| compound | space group | system | theory | result | expt. |
|---|---|---|---|---|---|
| (11-22)-oriented ReB2-type MnB2 surface | - | - | DFT (r2SCAN) | surface energy γ 2.42 J/m² | - |
| Hf4N3 | R3m | - | r²SCAN+rVV10 | elongation of the equilibrium crystal shape 1.08; Wulff shape flatness 1; fraction of the Wulff shape covered by the predominant {hkl} family 48.6 %; area-averaged γ of the equilibrium crystal shape (ECS) 2.32 J/m²; nanoparticle formation energy (size 5 nm) -1.475 eV per atom; sphericity of the Wulff shape 0.93 | - |
| K2NiF4-type Ba2SnO4 | - | - | r²SCAN, of the electrons alone, at long wavelengths | birefringence magnitude 0.027; n 1.997 | - |
| Sr3AlAs3 | Cmce | (001) surface | DFT (r2SCAN) | ionisation energy 3.56 eV | - |
| (11-21)-oriented Y3Ni2In3 surface | P-62m | - | DFT (r2SCAN) | oxygen adsorption energy calculated with the r²SCAN functional -2.363 eV | - |
| alpha-NaFeO2-type KBiS2 | - | neutral point defect v_Bi | r²SCAN+rVV10 | net moment change per monovacancy (ΔM_vac) 1 μ_B | - |
| (0001)-oriented ZnSiBiSb surface | R3m | - | r²SCAN+rVV10 | surface energy γ 0.44 J/m² | - |
| ScPdGa | Pnma | - | DFT (r2SCAN) | specific surface energy of the easiest face in its most favourable termination 1.27 J/m²; electron work function for the energetically most favorable surface orientation and termination 3.81 eV | - |
| (301)-oriented Fe8Pt surface | I4/mmm | - | DFT (r2SCAN) | workfunction 4.85 eV | - |
| Hf3MoZn2 | Fd-3m | - | DFT (r2SCAN) | density 11.55 g/cm^3; energy relative to the most stable decomposition products 226 meV/atom; crystal binding energy relative to isolated atoms 4.61 eV per atom; DOS at EF 0.75 per eV per atom | - |
| Sc5GeTe4 | I4/m | - | DFT (PBEsol) | computed band gap 0.00 eV | - |
| pyrochlore Y2Ge2O7 | Fd-3m | neutral point defect v_O, O-rich | DFT (r2SCAN) | defect formation energy 5.45 eV | - |
| Y3Rh3Ga8 | Immm | (123) surface | DFT (r2SCAN) | surface energy γ 1.33 J/m² | - |
| (11-1)-oriented CrTiNbO6 surface | Pc | - | r²SCAN+U+rVV10 | surface energy γ 1.36 J/m² | - |
| Cu2NiF9 | P321 | - | DFT (r2SCAN) | density 4.29 g/cm^3; energy relative to the most stable decomposition products 80 meV/atom; crystal binding energy relative to isolated atoms 3.37 eV per atom | - |
| Ca8Zn7BeO16 | Cm | (010) surface | DFT (r2SCAN) | surface energy γ 1.62 J/m² | - |
| cubic CaTiO3 | - | - | DFT (r2SCAN) | formation enthalpy -3.38 eV per atom | CaTiO3 (α): formation enthalpy -1658.5 kJ/mol (298 K) |
| SrNdCuS3 | Pnma | - | DFT (r2SCAN) | average volume per atom 21.8 A^3/atom | - |
| Sr6CdZr(BO3)6 | R-3 | - | DD-r²SCANH with spin-orbit coupling | energy by which the lowest direct gap exceeds the band gap with the DD-r2SCANH functional 0.08 eV | - |
| ZnAl4As4Se | R3m | - | r²SCAN+rVV10 | interband spacing to the next-higher band at the electron band edge 0.72 eV; minimum splitting between the top two valence bands near the VBM 0.00 eV; lowest hole effective mass in any crystal direction 0.59 mₑ; highest hole effective mass in any crystal direction 13.56 mₑ; absolute VBM offset between spin channels 0.00 eV; VB1–VB2 splitting at the VBM 0.00 eV | - |
| Ba7ZnW8O32 | P1 | - | DFT (r2SCAN) | bulk elastic modulus 52 GPa | - |
| (111)-oriented Ir3Ge7-type Mo3Sb7 surface | - | - | DFT (r2SCAN) | surface energy γ 0.91 J/m² | - |
| YRhSi2 | Cmcm | - | DFT (r2SCAN) | bulk elastic modulus 133 GPa | - |
| CsCl-type MgPd | - | point defect H_i | DFT (r2SCAN) | net spin moment change of the simulation cell after inserting one hydrogen atom 0.00 μ_B | - |